Computed values

Al5Rh4Ru (P4/mmm) by r2SCAN → nearest-neighbour Ru–Al distance 2.54 Å, nearest-neighbour Rh–Al distance 2.55 Å
C16H20N10O4S2Zn (P-1) by r²SCAN+rVV10 → nearest-neighbour O–H distance 0.97 Å, nearest-neighbour N–H distance 1.01 Å, nearest-neighbour C–H distance 1.08 Å, nearest-neighbour C–N distance 1.18 Å, nearest-neighbour C–O distance 1.25 Å, d_NN(C–C) 1.38 Å
Ga2I3 (P2_1/c) by r²SCAN+rVV10 → d_NN(Ga–Ga) 2.38 Å, nearest-neighbour Ga–I distance 2.60 Å
CaCuMg2 (Cmcm) by r2SCAN → nearest-neighbour Mg–Cu distance 2.76 Å, nearest-neighbour Ca–Cu distance 3.02 Å
CuF2 (C2/m) by r²SCAN+U → nearest-neighbour Cu–F distance 1.91 Å
CuSr2Zn2 (C2/m) by r2SCAN → nearest-neighbour Cu–Zn distance 2.52 Å, nearest-neighbour Sr–Zn distance 3.17 Å, nearest-neighbour Sr–Cu distance 3.24 Å
C4H10N12O2 (Cc) by r²SCAN+rVV10 → nearest-neighbour H–N distance 1.01 Å, nearest-neighbour O–N distance 1.29 Å, nearest-neighbour C–N distance 1.31 Å, d_NN(N–N) 1.32 Å
Al2GaTi (P4/mmm) by r2SCAN → nearest-neighbour Ga–Al distance 2.78 Å, nearest-neighbour Ti–Al distance 2.78 Å
Sc3Ge (P42/n) by r2SCAN → nearest-neighbour Sc–Ge distance 2.78 Å
Co3Pd (P6_3/mmc) by r2SCAN → d_NN(Co–Co) 2.43 Å, nearest-neighbour Co–Pd distance 2.59 Å
C17H20F2N4O3S (P1) by r²SCAN+rVV10 → nearest-neighbour H–N distance 1.01 Å, nearest-neighbour C–H distance 1.08 Å, nearest-neighbour C–N distance 1.32 Å, nearest-neighbour C–F distance 1.35 Å, d_NN(C–C) 1.37 Å, d_NN(N–N) 1.37 Å
CsScSe4 (P4/nbm) by r²SCAN+rVV10 → d_NN(Se–Se) 2.40 Å, nearest-neighbour Sc–Se distance 2.85 Å, nearest-neighbour Cs–Se distance 3.65 Å
AlGaZn2 (Pmma) by r2SCAN → d_NN(Zn–Zn) 2.68 Å, nearest-neighbour Zn–Ga distance 2.75 Å, nearest-neighbour Zn–Al distance 2.78 Å
Al5Sr3 (P6_3/mmc) by r2SCAN → d_NN(Al–Al) 2.72 Å, nearest-neighbour Sr–Al distance 3.34 Å
Sr2(OH)2IBr (Cm) by r2SCAN → nearest-neighbour O–H distance 0.96 Å, nearest-neighbour Sr–O distance 2.45 Å, nearest-neighbour H–I distance 2.99 Å, nearest-neighbour H–Br distance 3.09 Å
CsO16P5V2 (Pc) by r²SCAN+U → nearest-neighbour P–O distance 1.48 Å, nearest-neighbour V–O distance 1.92 Å, nearest-neighbour Cs–O distance 3.13 Å
CeISi (P-3m1) by r²SCAN+rVV10 → d_NN(Si–Si) 2.40 Å, nearest-neighbour Ce–Si distance 3.08 Å, nearest-neighbour Ce–I distance 3.23 Å
Co2InTb (Pmma) by r2SCAN → d_NN(Co–Co) 2.43 Å, nearest-neighbour Tb–Co distance 2.72 Å, nearest-neighbour Co–In distance 2.80 Å
HfP4Y2Zr (P2/m) by r2SCAN → nearest-neighbour Hf–P distance 2.65 Å, nearest-neighbour Zr–P distance 2.67 Å, nearest-neighbour Y–P distance 2.78 Å
Ag3F2I (C2/m) by r2SCAN → nearest-neighbour Ag–F distance 2.31 Å, nearest-neighbour Ag–I distance 2.78 Å
C12Rh5Tm8 (C2/m) by r2SCAN → d_NN(C–C) 1.29 Å, nearest-neighbour Rh–C distance 1.95 Å, nearest-neighbour Tm–C distance 2.29 Å
Cu2PdS4Si (I-42m) by r2SCAN → nearest-neighbour Si–S distance 2.13 Å, nearest-neighbour Cu–S distance 2.29 Å, nearest-neighbour Pd–S distance 2.40 Å
Fe3Co2Pt4 (C2/m) by r2SCAN → nearest-neighbour Fe–Co distance 2.58 Å, nearest-neighbour Fe–Pt distance 2.59 Å
Gd6CoCl10 (P-1) by r²SCAN+rVV10 → nearest-neighbour Gd–Co distance 2.52 Å, nearest-neighbour Gd–Cl distance 2.67 Å